Simulation summary

When tetragonal MgAgP (space group P4/nmm) is calculated with PET-MAD-S 1.6 (machine-learned potential), the elastic constant C44 is 36.98 GPa, the Poisson's ratio (Hill average) is 0.315, the longitudinal speed of sound in a polycrystal is 5.048 km/s, the transverse speed of sound in a polycrystal is 2.624 km/s and the elastic Debye temperature is 335.9 K.
When tetragonal Ta₇Ir (space group I4/mmm) is calculated with SevenNet-0 (machine-learned potential), the elastic constant C44 is 24.15 GPa, the Poisson's ratio (Hill average) is 0.449, the longitudinal speed of sound in a polycrystal is 3.779 km/s, the transverse speed of sound in a polycrystal is 1.145 km/s and the elastic Debye temperature is 149.3 K.
We ran PET-OMat-S (machine-learned potential) on trigonal Ti₂N (space group P3̄m1) (remark: doubtful: the cell is unstable against strain in DFT) and found that its elastic constant C44 is 33.38 GPa, its Poisson's ratio (Hill average) is 0.332, its longitudinal speed of sound in a polycrystal is 7.079 km/s, its transverse speed of sound in a polycrystal is 3.547 km/s and its elastic Debye temperature is 510.4 K.
We ran MACE-MPA-0+D3(BJ) (machine-learned potential) on rhombohedral HfSeH₂ (space group R3̄m) and found that its elastic constant C44 is 19.27 GPa and its Poisson's ratio (Hill average) is 0.228.
We ran PBEsol on cubic GeSi₇C₈ (space group F4̄3m) and found that its elastic constant C44 is 235.6 GPa, its Poisson's ratio (Hill average) is 0.173, its Vickers hardness (empirical estimate) is 27.42 GPa, its longitudinal speed of sound in a polycrystal is 11.29 km/s, its transverse speed of sound in a polycrystal is 7.105 km/s and its elastic Debye temperature is 1062 K.
We ran PET-MAD-S 1.6 (machine-learned potential) on rhombohedral LiPbSeI (space group R3m) and found that its elastic constant C44 is 14.23 GPa, its Poisson's ratio (Hill average) is 0.267, its longitudinal speed of sound in a polycrystal is 2.721 km/s, its transverse speed of sound in a polycrystal is 1.535 km/s and its elastic Debye temperature is 165.8 K.
We ran PBEsol on hexagonal Ta₅VN₆ (space group P6̄) and found that its elastic constant C44 is 194.2 GPa, its Poisson's ratio (Hill average) is 0.251, its longitudinal speed of sound in a polycrystal is 6.568 km/s, its transverse speed of sound in a polycrystal is 3.787 km/s and its elastic Debye temperature is 565.0 K.
We ran MACE-MPA-0 (machine-learned potential) on Au2Cu2SnIn (space group I4mm) and found that its elastic constant C44 is 21.09 GPa, its Poisson's ratio (Hill average) is 0.383, its longitudinal speed of sound in a polycrystal is 3.103 km/s, its transverse speed of sound in a polycrystal is 1.354 km/s and its elastic Debye temperature is 171.6 K.